First-principles data

| crystal | space group | case | method | remark | substitution energy [eV] |
|---|---|---|---|---|---|
| In3Mg2Ni3 | P6_3/mcm | Ge atom occupying an In lattice site, 1 in 12 | BLYP | doubtful: it includes the strain energy of another functional's geometry | -0.13 |
| Al2CuYb | C2/m | Zr atom occupying an Yb lattice site (20-fold site), 1 in 9 | HSE | doubtful: it includes the strain energy of another functional's geometry | 0.44 |
| InO6Sc3 | R-3 | Pb atom occupying a Sc lattice site (site 1 of 2), 1 in 12 | r²SCAN | - | 8.23 |
| Pd2RuTa | P4/mmm | Nb atom occupying a Ta lattice site, 1 in 8 | r²SCAN+SOC | - | 0.23 |